First-principles data

When neodymium dititanate [No. 4] is calculated with r2SCAN, the VB1–VB2 splitting is 0.00 eV.